## ordered SnS$_{0.25}$Te$_{0.75}$ (space group R$\bar{3}$m, rhombohedral), uniaxially strained by +2% along [11$\bar{2}$0], zero transverse strain
GGA-PBEsol results
ΔE vs. the undeformed cell: 3.101 meV per atom
stress along the uniaxial loading direction (positive for tension): 1.681 GPa

## Li$_3$ClI$_2$ (space group Imm2, orthorhombic), (001) in-plane biaxial strain of +1.5%
r²SCAN results
ΔE vs. the undeformed cell: 0.603 meV per atom
average of the two in-plane principal stresses (tension taken as positive): 0.220 GPa

## Na$_3$InI$_2$Cl$_4$ (space group P$\bar{1}$, triclinic), (001) in-plane biaxial strain of +1%
GGA-PBEsol results
ΔE vs. the undeformed cell: 0.505 meV per atom
average of the two in-plane principal stresses (tension taken as positive): 0.274 GPa

## zinc-blende CdSe (space group F-43m), -3% uniaxial strain along [110]
optB86b-vdW results
ΔE vs. the undeformed cell: 3.317 meV per atom
stress along the uniaxial loading direction (positive for tension): -1.220 GPa

## Bi5SbWO12 (space group P1), +4.5% biaxial strain in the (010) plane, other dimensions held
GGA-PBEsol results
ΔE vs. the undeformed cell: 25.98 meV per atom
average of the two in-plane principal stresses (tension taken as positive): 4.919 GPa

## BeGeN$_2$ (space group I$\bar{4}$2d, tetragonal), (100) in-plane biaxial strain of +0.8%
r²SCAN results
ΔE vs. the undeformed cell: 1.226 meV per atom
average of the two in-plane principal stresses (tension taken as positive): 2.858 GPa

## InGa2N3 (space group P3m1), +2.4% biaxial strain in the (0001) plane
SevenNet-l3i5 (machine-learned potential) results
ΔE vs. the undeformed cell: 14.55 meV per atom
average of the two in-plane principal stresses (tension taken as positive): 7.114 GPa

## TlHfS2Cl (space group P21/m), -3% uniaxial strain along [010]
OFR2 results
ΔE vs. the undeformed cell: 7.096 meV per atom
stress along the uniaxial loading direction (positive for tension): -2.836 GPa

## rhombohedral BTO (space group R3m, rhombohedral), (11$\bar{2}$0) in-plane biaxial strain of -0.8%
MACE-MPA-0 (machine-learned potential) results
ΔE vs. the undeformed cell: 1.296 meV per atom
average of the two in-plane principal stresses (tension taken as positive): -1.958 GPa

## AlB4N5 (space group I-4), +4.5% biaxial strain in the (001) plane
r²SCAN results
ΔE vs. the undeformed cell: 52.35 meV per atom
average of the two in-plane principal stresses (tension taken as positive): 26.55 GPa

## ordered Mg$_{0.6}$Zn$_{0.4}$O (space group R$\bar{3}$m, rhombohedral), (0001) in-plane biaxial strain of -1.6%
r²SCAN results
ΔE vs. the undeformed cell: 6.339 meV per atom
average of the two in-plane principal stresses (tension taken as positive): -6.646 GPa

## InGa$_2$BSb$_3$P (space group Cm, monoclinic), +2% biaxial strain parallel to (010), zero out-of-plane strain
CAM-B3LYP results
remark: doubtful: the cell isn't fully relaxed
ΔE vs. the undeformed cell: 10.90 meV per atom
average of the two in-plane principal stresses (tension taken as positive): 3.333 GPa

## BeHg2ZnTe4 (space group R3m), +2.4% biaxial strain in the (10-10) plane
MACE-MPA-0 (machine-learned potential) results
ΔE vs. the undeformed cell: 7.622 meV per atom
average of the two in-plane principal stresses (tension taken as positive): 1.588 GPa

## Mg$_2$Zn$_2$SSe$_3$ (space group P3m1, trigonal), uniaxially strained by +2% along [11$\bar{2}$0], zero transverse strain
GGA-PBEsol results
ΔE vs. the undeformed cell: 2.378 meV per atom
stress along the uniaxial loading direction (positive for tension): 1.607 GPa

## GaB$_2$P$_3$ (space group P3m1, trigonal), (0001) in-plane biaxial strain of +0.8%
PET-MAD-S 1.6 (machine-learned potential) results
ΔE vs. the undeformed cell: 1.612 meV per atom
average of the two in-plane principal stresses (tension taken as positive): 2.205 GPa

## In$_2$BiSbSe$_4$ (space group P2/m, monoclinic), (001) in-plane biaxial strain of +1.6%
r²SCAN results
ΔE vs. the undeformed cell: 2.874 meV per atom
average of the two in-plane principal stresses (tension taken as positive): 1.027 GPa